[rev-vdW-DF2] trigonal W2STe3 (P-3m1, No. 164): formation energy = -0.2 eV per atom
[CHGNet 0.3.0 (machine-learned potential)] rhombohedral ZnMgO2 (R-3m, No. 166), -1% axial strain in the [0001] direction: energy relative to the unstrained cell = 0.666 meV/atom, uniaxial stress, positive in tension = -2.066 GPa
[GFN1-xTB (tight binding)] orthorhombic MoW3S6Se2 (Imm2, No. 44), (010) plane strained biaxially by +2%: volume = 18 Å³ per atom
[DFT (PBEsol)] Si4N4Cl3Br, two-dimensional (2D) nanosheet: mean distance to the nearest neighbour = 1.999 Å, height between the outermost atoms = 5.098 Å, lattice constant a = 6.053 Å, lattice constant b = 7.236 Å, mean distance from the Si site to its 4 nearest neighbours = 1.866 Å